According to PET-OMat-S (machine-learned potential), rhombohedral RhFe3Si4 in R3, #146 has a Voigt–Reuss–Hill shear modulus of 112.4 GPa, a Hill Young's modulus E_H of 283.5 GPa, a second-order elastic constant C11 of 348.1 GPa, a second-order elastic constant C12 of 120.2 GPa, a second-order elastic constant C13 of 113.3 GPa and a second-order elastic constant C33 of 393.7 GPa.

According to MACE-MPA-0 (machine-learned potential), tetragonal Al3CuP2S2 in P-4m2, #115 (at the lattice parameters of CuAl3P2Se2) has a Voigt–Reuss–Hill shear modulus of 34.22 GPa, a Hill Young's modulus E_H of 85.44 GPa, a second-order elastic constant C11 of 120.0 GPa, a second-order elastic constant C12 of 15.92 GPa, a second-order elastic constant C13 of 40.70 GPa and a second-order elastic constant C33 of 77.27 GPa.